Simulation summary

[r2SCAN+rVV10] otherwise H-terminated Si(001)-(2×1), reaction SnCl2(g) → SnCl2* (addition to dangling bonds; the Sn atom bridges the two sites) at the two atoms of one dimer (bare Si and bare Si), calculated in a cell of 2.36 square nanometers (remark: not checked against measurements; one of the step's bonds has already formed): binding energy of the reactant to the surface (negative if bound) = -1.44 eV
[HSE06-D3(BJ)//r2SCAN+rVV10 with a ωB97M-V cluster correction] amorphous SiO2 with 4.1 OH per nm², etch step (*O)2Si(OH)2 + H2O(g) → (*O)Si(OH)3 + *OH (H2O breaking the Si-O back bond, with a neighbouring group of the surface as the proton's relay; once the site has reacted with 1 H2O), at the Si that starts bonded to O at 1.61, O at 1.63, O at 1.63 and O at 1.63 Å, whose 1.63 Å bond breaks, 1.45 nm² cell (remark: not checked against measurements; one patch of a glass that a learned potential made; one site of one small amorphous model; the surface is metastable, as it has a lower form): adsorption energy ΔE_ads of the unreacted species (more negative = more strongly bound) = -0.70 eV, product energy relative to the separated reactants = -0.24 eV
[RPBE//r2SCAN+rVV10] 2×1-reconstructed clean Si(001), reaction BH3(g) → BH2* + H* (dissociative adsorption) at neighbouring atoms of two dimers in one row (bare Ge and bare Ge), cell cross-section 2.36 nm² parallel to the surface (remark: not checked against measurements): E_ads of the unreacted molecule (negative = bound) = -1.31 eV, reaction energy from separated reactants to product = -0.52 eV, reaction energy at the most stable site found, from separated reactants to product = -1.31 eV
[ωB97M-V//r2SCAN+rVV10] otherwise H-terminated 4H-SiC(000-1) with bilayer steps, reaction BH3(g) → BH2* + H* (dissociative adsorption; BH2 goes to the C atom and H to the Si atom) at an atom of a step's edge and a top atom bonded to it (bare Si and bare C), cell cross-section 2.62 nm² parallel to the surface (remark: not checked against measurements): E_ads of the unreacted molecule (negative = bound) = -2.03 eV, reaction energy from separated reactants to product = -3.42 eV